First-principles data

With RPBE, we obtain for a neutral interstitial nitrogen atom (N_i) in fcc Cu (27-atom cell, μi = μi(pure element)) (remark: doubtful: it includes the strain energy of another functional's geometry) an E_f of 2.88 eV. With PET-MAD-S 1.6 (machine-learned potential), we obtain for a neutral vacant selenium site (Va_Se) (site 3 of 4) in 4H-NbSe2 (P-6m2, #187) (in the selenium-rich limit, using a cell of 36 atoms) (remark: doubtful: it includes the strain energy of another functional's geometry) an E_f of 2.75 eV. With rev-vdW-DF2, we obtain for a neutral vacant tellurium site (Va_Te) (next to 3 W) in hexagonal WMoTe4 (tungsten molybdenum telluride) (P-6m2, #187) (24-atom cell, μi = μi(pure element)) an E_f of 2.83 eV. Calculations on a neutral Al-on-Te antisite in AgAlSeTe (I212121) (32-atom cell, from the pure elements) with PBE+D3 (remark: doubtful: it includes the strain energy of another functional's geometry) yield an E_f of 2.80 eV. With r2SCAN, we obtain for a neutral vacant niobium site (Va_Nb) in ilmenite-type LiNbO3 (R-3, #148) (40-atom cell, μi = μi(pure element)) (remark: doubtful: it includes the strain energy of another functional's geometry) an E_f of 16.34 eV. Calculations on a neutral interstitial lithium atom (Li_i) in β-Si3N4 (P6_3/m, #176) (in the nitrogen-rich limit, using a cell of 42 atoms) with PBE+D3(BJ) (remark: doubtful: it includes the strain energy of another functional's geometry) yield an E_f of 1.99 eV. Calculations on a neutral vacant sulfur site (Va_S) (site 2 of 2) in orthorhombic Zn2Hg2S3Se (Pmm2, #25) (32-atom cell, μi = μi(pure element)) with LDA (remark: doubtful: it includes the strain energy of another functional's geometry) yield an E_f of 2.20 eV. With PET-OMat-S (machine-learned potential), we obtain for a neutral iron-on-tantalum antisite (Fe_Ta) in cubic TaFe2 intermetallic (Fd-3m, #227) (in the iron-rich limit, using a cell of 24 atoms) an E_f of 0.09 eV.